Computed values

Within r2SCAN+rVV10 with HSE06 band edges, CdTe (110) (F4̄3m)/HgCdO₂ (100) (C2/m) is found to have a valence band lineup (CdTe measured from HgCdO₂) of 1.32 eV and a conduction band lineup (CdTe measured from HgCdO₂) of 0.760 eV.